Calculated properties

compound	space group	case	method	formation energy with Fermi level in mid gap [eV]
MgLi2Si	P-43m, No. 215	Mg_Li, Wyckoff position 3d (0.5, 0, 0), growth conditions most favorable for the defect	r2SCAN with HSE06 band edges	0.26
AuAgO2	P2_1/c, No. 14	Sr_Ag, in equilibrium with the competing phases the host would decompose into	r2SCAN with HSE06 band edges	1.70